4H-SiC, pair made of F on the C site and N on the C site, 4H polytype, charge -1, spin 1/2, on the hexagonal site of C and the quasi-cubic site of C, about C1 symmetry, nucleus: Si with 3 C at 1.88 to 1.96 Å and 1 F at 2.01 Å, with the most spin by DD-PBE0 on HSE06 geometries (remark: the isotropic part lacks core polarization) => isotropic hyperfine interaction with the ²⁹Si nucleus -335 MHz, b(²⁹Si) (A∥ = a + 2b) -27.4 MHz
diamond cubic Si in Fd-3m, Zn on Si's site next to interstitial Cu, charge +1, spin 1, about C3v symmetry, nucleus: Si with 3 Si at 2.35 Å, 1 Zn at 2.55 Å and 1 Cu at 2.58 Å, with the most spin, mean of 3 alike by PBEsol on HSE06 geometries (remark: the ground state is unsure; probably depends on the cell's size; the isotropic part lacks core polarization) => isotropic hyperfine interaction with the ²⁹Si nucleus -18.6 MHz, b(²⁹Si) (A∥ = a + 2b) -8.10 MHz
beta-Si3N4, pair made of Ti on the Si site and the H interstitial, charge -2, spin 1/2, about Cs symmetry, nucleus: Si with 4 N at 1.67 to 1.82 Å and 1 H at 1.75 Å, 2.84 Å from the atom with the most spin, mean of 2 alike by HSE06 hybrid DFT (remark: the isotropic part lacks core polarization) => isotropic hyperfine interaction with the ²⁹Si nucleus -11.2 MHz, b(²⁹Si) (A∥ = a + 2b) -0.89 MHz
quartz (SiO2) in #154, pair made of As on the Si site and interstitial O, charge 0, spin 1/2, about C1 symmetry, nucleus: Si with 4 O at 1.61 Å, 3.25 Å from the atom with the most spin by DD-PBE0 on HSE06 geometries (remark: the isotropic part lacks core polarization) => isotropic hyperfine interaction with the ²⁹Si nucleus 0.16 MHz, b(²⁹Si) (A∥ = a + 2b) -0.42 MHz